Calculated properties

RhCuAl2 (space group No. 123) by optPBE-vdW (remark: without LO-TO splitting) → highest-frequency Γ mode without LO–TO splitting 314 cm^-1
Zr3C2S (space group P63/mmc) by PBEsol → bulk modulus B 194 GPa